Computed values

- zinc-blende silicon carbide, F on the C site (FC), 3C polytype, charge +2, spin 1/2, about C3v symmetry, nucleus: C with 4 Si at 1.87 to 1.89 Å, 4.53 Å from the atom with the most spin, mean of 6 alike: HSE06 (remark: probably depends on the cell's size) isotropic ¹³C hyperfine coupling a 15.2 MHz, axial ¹³C hyperfine coupling b (A∥ = a + 2b) 0.15 MHz, net spin on the atom (in its Voronoi cell) 0.004 electrons, net s spin on the atom (in its PAW sphere) 0.002 electrons, net p spin on the atom (in its PAW sphere) 0.001 electrons